Simulation summary

[SCAN] trigonal RuZrP (#157), neutral phosphorus-on-ruthenium antisite defect, supercell of 27 atoms: DOS near EF (about ±0.4 eV) = 0.436 states/eV per atom